Simulation summary

Calculations on the reaction O-[C3H9Si]* + WF6 → O-WF5* + [C3H9Si]F at a full inhibitor layer of (dimethylamino)trimethylsilane (bound by SiMe3(NMe2) + H* → SiC3H9* + C2H7N; 2.8 per nm²), less one molecule per cell, on amorphous SiO2 film surface with an areal OH density of 4.1/nm² (1.45 nm² cell, gas at 10 Pa) with transition-state theory on r2SCAN+rVV10 (remark: not checked against measurements; one patch of a glass that a learned potential made; the slab has a lower form; with estimated vibrations) yield a log10 of the net rate per site in s⁻¹, ignoring competing reactions (250 °C) of -13.5, a log10 of the net rate per site in s⁻¹, ignoring competing reactions (400 °C) of -10.5 and a log10 of the net rate per site in s⁻¹, ignoring competing reactions (550 °C) of -8.6.